Within PW91, Gd2CuO4 [I4/mmm, #139] (remark: doubtful) is found to have a density of states within about 0.2 eV of the Fermi energy of 0.105 states/eV per atom and a spin polarization P close to the Fermi level of 9.67 %.